Computed values

* shorted parallel-plate capacitor made of (0001)-oriented WZ Zn0.67Mg0.33O and (111)-oriented, silicon-terminated CoSi2 electrodes, 8 cation planes thick, ordered alloy with zigzag chains of the rarer cation, fluorite-type CoSi2 strained to fit the film, single domain, at the interface that the polarization points away from: r2SCAN+rVV10 (remark: not checked against measurements; an electrode reconstructed; an interface reacted) film–electrode spacing, measured from the outermost cations to the first electrode plane 2.35 Å, intralayer buckling of the electrode's 1st layer 0.57 Å, σ_Bader (electrode half next to the interface) 6.21 e/nm², avg. Bader charge, outermost film O -1.52 e, maximum protrusion of film oxygen beyond the film's outermost cations 1.50 Å
* gas-phase formation of TaH2(CH3O)3 and SiH3OCH3 from TaH(CH3O)4 and SiH4 via ligand exchange: transition-state theory with Eckart tunneling on ωB97M-V//ωB97X-D3(BJ) (remark: not checked against measurements) log10 k at 100 °C (high-pressure limit, k in cm³ molecule⁻¹ s⁻¹) -19.5, log10 k at 200 °C (high-pressure limit, k in cm³ molecule⁻¹ s⁻¹) -18.4, log10 k at 300 °C (high-pressure limit, k in cm³ molecule⁻¹ s⁻¹) -17.6, log10 k at 400 °C (high-pressure limit, k in cm³ molecule⁻¹ s⁻¹) -17.0
* the gas-phase dissociation TaCl2(OH)⁻ (rearranged) → TaCl2 + OH⁻: ωB97M-V//ωB97X-D3(BJ) (remark: not checked against measurements; a ground state's spin is unsure) dissociation energy D_0 4.74 eV
* clean (0001) surface of ruthenium, C atom (bonded to 3 H and B, and to Ru of the surface; one of 3 alike) of intact adsorbed BMe3, adsorption density 0.99 nm⁻²: r2SCAN on r2SCAN+rVV10 geometries ground-state q_Bader(C) -0.73 e, C Bader charge (core-hole state, incl. hole charge) -1.37 e, gain in QTAIM electron population of the adsorbate due to the core hole (exaggerates the charge transfer) 0.58
* crystalline SiO2 in the α-cristobalite form, (101) face, with 4.9 F atoms/nm², etch step (*O)SiF3 + F(g) → *O• + SiF4(g) (F• breaking the last Si-O back bond, from the Si side; once the site has reacted with 2 HF), simulation cell with a 1.63 nm² cross-section parallel to the surface: HSE06-D3(BJ)//r2SCAN+rVV10 with a CCSD(T) cluster correction (remark: this method missed its lab check on barriers; a barrierless path may exist; semilocal DFT tends to lower or remove radicals' barriers) energy barrier from the adsorbed state 0.67 eV, transition-state energy vs. reactants at infinite separation 0.67 eV, activation energy of the reverse reaction, measured from the adsorbed products 1.49 eV, max_(i<j) (E_j − E_i) along the reaction path, including desorption 0.67 eV
* amorphous In-Ga-Zn-O (In:Ga:Zn = 1:1:2), Zn atom (bonded to 4 O; 1.88 Å from the defect) at an O vacancy (charge +2; the missing O was bonded to 4 Zn; nearest metals Zn at 1.9 Å, Zn at 2.2 Å, Zn at 2.4 Å, Zn at 2.7 Å and Zn at 2.9 Å): DFT-r2SCAN (remark: such values missed their lab check; a learned potential made the glass) zinc-67 quadrupolar coupling C_Q 41.8 MHz, electric field gradient asymmetry parameter 0.47
* the sublimation Sr2(iPr-guan)4(s) → Sr2(iPr-guan)4(g), molecular crystal, space group P-1, 2 formula units per primitive cell: r2SCAN+rVV10//rev-vdW-DF2 (remark: the same calculation in rev-vdW-DF2 missed its lab check on differences between like compounds) electronic energy change on sublimation (no vibrational terms) 203.4 kJ/mol, latent heat of sublimation at 298 K, estimated by subtracting 2RT from the static energy 198.5 kJ/mol
* Si0.5Ge0.5(100)-(2×1) with the dangling bond of every dimer atom saturated by one Cl, surface Ge atom (bonded to 2 Si and Ge, and to Si of the adsorbate; 1.9 Å below the adsorbate-free surface's top heavy atom) beside reacted Si2H6 (split into ClH3Si (with Cl from the slab, with no bond to the surface) and SiH3 (on Ge)), adsorption density 0.82 nm⁻²: r2SCAN ΔSCF on r2SCAN+rVV10 geometries (remark: its lab check passed, but had no case like this; one random arrangement of the alloy; a 3p hole stands in for the 3d one; other products may be lower) Ge 3d5/2 core-level binding energy (CLBE, from the surface's pre-adsorption vacuum level, aligned to one measured peak) 34.86 eV, Ge 3d5/2 core-level shift with respect to the substrate line -0.12 eV, initial-state part of BE(Ge 3d5/2) − BE(substrate Ge 3d5/2) -0.21 eV, final-state term of ΔE_B(Ge 3d5/2) relative to the substrate peak 0.09 eV
* H-covered Ge(100)-(2×1) at 1 ML (one H per dimer atom), reaction Ge-H* + Zr(NMe2)4 → Ge-NMe2* + ZrH(NMe2)3 (ligand's swap with surface hydrogen), cell cross-section 1.28 nm² parallel to the surface: rev-vdW-DF2//r2SCAN+rVV10 (remark: not checked against measurements) energy barrier measured from the adsorbed state 0.63 eV, saddle-point energy relative to the separated reactants 0.02 eV, reverse reaction barrier relative to the adsorbed product state 0.23 eV, ΔE‡_overall, largest rise from any state to a subsequent one, desorption step included 1.40 eV
* Re adatom on free-standing 1H-WSe2 monolayer with a WSe_6 vacancy, one W removed with all six nearest Se: RPBE on r2SCAN+rVV10 geometries (remark: the same calculation in r2SCAN+rVV10 missed its lab check; the empty opening is metastable) binding strength at the deepest site, measured from the isolated atom (positive if bound) 7.17 eV, most favorable site energy, adatom on the perfect sheet as reference -7.10 eV
* WS2, recoiling S atom, 2H polytype, bonded to 3 W, 150-atom cell at 0 K, at r2SCAN+rVV10's lattice, kicked along [-0.18 -0.82 1 0.12], 50° from pointing at a bonded neighbour, on a line that passes 0.8 Å from the W atom 3.9 Å ahead, one trajectory after a recoil of 11.9 eV: RPBE on r2SCAN geometries (remark: not checked against measurements) stored energy of the relaxed damage 5.90 eV
* amorphous In-Ga-Zn oxide (In:Ga:Zn = 4:1:1), O atom (bonded to 3 In; 3.71 Å from the defect) at an O vacancy with one H 4.2 Å away (charge -1; as H on metal; the missing O was bonded to 1 In and 2 Ga; the metals nearest to the vacant site are Zn at 1.7 Å, In at 1.8 Å, In at 2.3 Å, In at 2.4 Å and Ga at 3.5 Å): DFT-r2SCAN (remark: such values missed their lab check; a learned potential made the glass; metals trap two of the electrons, and in HSE06 such forms are almost never as stable as charge +1) ¹⁷O quadrupolar coupling constant C_Q 5.42 MHz, electric field gradient asymmetry parameter 0.52
* gaseous AlMe2(OMe), name: methoxodimethylaluminium: binary-encounter-Bethe (BEB) theory on G0W0 levels//ωB97X-D3(BJ) (remark: not checked against measurements) k_iz (Maxwellian, T_e = 2 eV) 2.8e-16 m³/s, k_iz (Maxwellian, T_e = 3 eV) 2.6e-15 m³/s, k_iz (Maxwellian, T_e = 5 eV) 1.8e-14 m³/s, k_iz (Maxwellian, T_e = 10 eV) 9.8e-14 m³/s
* protonolysis reaction TaCl4I(g) + HI(g) → TaCl3I2(g) + HCl(g): ωB97M-V//ωB97X-D3(BJ) Eckart tunnelling factor κ at 100 °C for the highest TS 1.3, Eckart tunnelling factor κ at 200 °C for the highest TS 1.2, Eckart tunnelling factor κ at 300 °C for the highest TS 1.1, Eckart tunnelling factor κ at 400 °C for the highest TS 1.1
* anatase TiO2 supercell of 16 formula units with 1 In and 1 P substituting for Ti, lowest-energy configuration found, zero stress, space group Pm, axes of the ideal anatase cell with a ≤ b: r2SCAN+rVV10 (remark: not checked against measurements) unit-cell dimension a 3.716 Å, cell length b 3.835 Å, c-axis lattice constant 9.721 Å, V per formula unit 34.64 Å3
* Ni3Si (#221), P_{i} migration, path through substitutional P formed by Ni kick-out, PH3/H2 atmosphere with 1 bar of each gas, ideal dilute behaviour assumed, compound formation excluded: RPBE + harmonic transition-state theory on rescaled r2SCAN geometries and vibrations (remark: not checked against measurements; the small cell strains the interstitial, raising its energy; the small cell strains the saddle, raising its energy; one saddle of the network is mostly a move of host atoms, with an assumed prefactor; one hop wasn't confirmed by a DFT saddle, so a barrier may be higher) log10 permeability in atoms/(m·s) at 100 °C -18.0, log10 permeability in atoms/(m·s) at 400 °C 0.2, log10 permeability in atoms/(m·s) at 800 °C 8.8
* second transition state in the aqueous cleavage of the Si-N bond of SiF-NH at a corner of the cage Si4(NH)6, whose other corners bear H (a cluster model of silicon nitride) by F⁻, 3 further explicit waters, etchant at 1 mol/L, associative path; at this point: H transfer: B3LYP-D4/C-PCM imag. freq. (abs. value) 1048 cm-1
* gas-phase abstraction Ti(CH3)2Cp2 + O → Ti(CH2)(CH3)Cp2 + OH: PW6B95-D3(BJ)//ωB97X-D3(BJ) (remark: the same calculation in ωB97M-V missed its lab check on transition metals' reaction enthalpies) ΔH_r(T = 298 K) -26.5 kJ/mol
* Al7BN8 (#8), Au at the B position (Au_{B}), chemically ordered alloy: G0W0 from r2SCAN + r2SCAN relaxation energies (remark: spin-orbit coupling matters here, and is left out; less sure for a partly filled d or f shell; the host's gap may be too narrow; not converged with the cell's size; not checked against measurements) (2-/-) defect level above the top of the valence band 2.65 eV
* cubic BN, C–C complex (C_{B}–C_{B}), charge -1, spin 1/2, about C1 symmetry, nucleus: B with 4 N at 1.53 to 1.56 Å, 2.5 Å from the atom with the most spin: PBEsol on HSE06 geometries (remark: this charge is never the stable one; the sign means little, as η is near 1) C_Q(¹¹B) 0.35 MHz
* conversion of MoO2Br2(g) and 5/2 SiH4(g) into MoSi2(s), 1/2 SiBr4(g), 3 H2(g) and 2 H2O(g): ωB97M-V with measured sublimation enthalpies and rev-vdW-DF2's formation energy of the solid (remark: this method missed its lab check) 298 K reaction enthalpy -4.33 eV
* cubic GaP, Zr at the Ga position (Zr_{Ga}), spin magnetic moments of 1 and 2 μB in charge states 0 and -1, respectively: HISS mass-weighted structural difference ΔQ = (Σ m_i ΔR_i²)^½ between charge states 0 and -1 1.00 amu^½ Å, largest atomic displacement between the 0 and -1 charge states 0.03 Å
* (110) face of bare molybdenum, ordered monolayer of the carboxylic acid C11H5F17O2 (R-COOH → RCOO* + ½ H2, R = 1H,1H,2H,2H-perfluorodecyl), 1-molecule cell, 2.86 molecules/nm²: r2SCAN+rVV10 on rev-vdW-DF2 geometries (remark: this kind of calculation missed its lab check; such changes were mostly too negative; a carboxylate has bent over, and binds through its carbon too) WF shift vs. uncoated substrate 0.14 eV
* restructured bare β-Si3N4(0001) surface, one impact of a neutral 25 eV N atom, perpendicular incidence, aimed at a spot 0.1 Å from the uppermost Si, trajectory missing an Si 0.6 Å below the top by 0.10 Å and an N at the top by 1.66 Å, substrate temperature 0 K: r2SCAN molecular dynamics (remark: one trajectory, not a mean) maximum depth d_max of N below the topmost host atom (negative above it) -0.41 Å, minimum projectile–N separation during the impact 1.75 Å, minimum projectile–Si separation during the impact 1.12 Å, largest recoil energy imparted to any one silicon atom of the target 16.57 eV, largest recoil energy imparted to any one nitrogen atom of the target 6.18 eV
* single Pt adatom on 1L-MoSe2, adsorption only, no surface reaction: DFT-PBEsol (remark: the same calculation in r2SCAN+rVV10 missed its lab check; the program warned about an electronic state) E_bind vs. free atom (> 0 if bound) 3.43 eV
* Al(CH3CH(CH2)CH3)2* + CuI* → Al(CH3CH(CH2)CH3)2I* + Cu* on Al/Cu-terminated η2-CuAl(001), axes b < c < a: optB88-vdW//rev-vdW-DF2 (remark: the same calculation in rev-vdW-DF2 missed its lab check) activation barrier from reactants adsorbed at infinite separation 0.49 eV
* indium gallium oxide (amorphous, 1 In per 2 Ga), O atom (bonded to 1 In and 2 Ga; to 1 In and 3 Ga without the defect; 3.62 Å from the defect) at an O vacancy (charge 0; the missing O was bonded to 2 In and 1 Ga; nearest metals Ga at 1.4 Å, In at 2.1 Å, In at 2.5 Å, Ga at 2.9 Å and Ga at 3.3 Å): DFT-r2SCAN (remark: such values missed their lab check; a learned potential made the glass) ¹⁷O quadrupolar coupling constant C_Q 5.71 MHz, electric field gradient asymmetry parameter 0.63
* the aqueous cleavage of the Si-N bond of Si(NHSiH3)(NH2)2-NH2 (a cluster model of silicon nitride) by H3PO4, 3 further explicit waters, etchant at 1 mol/L, associative path: r2SCAN-D4/SMD//B3LYP-D4 (remark: this method missed its lab check; in ωB97M-V/SMD it lies below a neighboring minimum, so is no barrier from that side) G(TS2, 2 H transfers) − G(separated reactants) at 25 °C -40.9 kJ/mol
* the reaction Si3H8* → SiH3SiH2SiH2* + H* on Si-terminated TaSi2(10-12) precovered with 7.9 CH3 per nm², 1.53 nm² cell: rev-vdW-DF2 (remark: not checked against measurements; the surface itself rearranges; the layer rearranges into a lower form than its reference; an adsorbed state may be short-lived; it may split as it lands; the layer rearranges into a higher form than its reference, and a lower one may exist; the layer has a lower arrangement that the search missed) reaction energy at infinite separation of the adsorbed species -0.37 eV
* vacant In site near the interface of Al2O3 with In-terminated InP(001), 0.2 Å deep in InP, measured from interface 1 (upper cation-terminated (001) face of InP against Al2O3), 3 O + 2 P neighbours: DFT-HSE06 (remark: one site in one model; a charge may be bound only by the small cell) spin-only total magnetic moment of the supercell, charge state -2 1 Bohr magnetons, minimum O–O distance across the vacancy (q = -2) 2.90 Å, highest Hirshfeld atomic spin density, on P, q = -2 0.34 Bohr magnetons
* V_Ga near the SiO2/(1-100)-oriented GaN interface, d = 6.2 Å from interface 2 into GaN, NN: 4 N: TASK (remark: one site in one model; the same calculation in HSE06 missed its lab check) U_eff (q = -1) 0.51 eV, U_eff (q = -2) 0.50 eV
* BAs (F-43m) with Zn on 6.25% of the B sites (2.3×10²¹ cm⁻³), periodic array of neutral dopants, at the undoped r2SCAN lattice, no spin-orbit coupling: TASK on r2SCAN geometries (remark: the same calculation in HSE06 missed its lab check) calculated bandgap shift upon doping, measured between the host-like band edges -0.227 eV